Simulation summary

short-circuited Ru(0001)/Pca2_1-Hf0.5Zr0.5O2(111)/Ru(0001) heterostructure, 6 cation planes thick, ordered alloy, hcp Ru strained to fit the film, abrupt single-domain model, polarization counted from cubic fluorite, with Mo in place of the metal of the electrode's first plane at its top interface, polarized away from the top interface
functional: r2SCAN+rVV10
remark: not checked against measurements
shift of the top interface's electron barrier from the unmodified interface's: -0.65 eV

short-circuited W(110)/Pca2_1-Hf0.5Zr0.5O2(001)/W(110) heterostructure, 8 cation planes thick, ordered alloy, bcc W strained to fit the film, abrupt single-domain model, polarization counted from cubic fluorite, with Ta in place of the metal of the electrode's first plane at its top interface, polarized toward the top interface
functional: PBEsol on r2SCAN+rVV10 geometries
remark: not checked against measurements
shift of the top interface's electron barrier from the unmodified interface's: -0.55 eV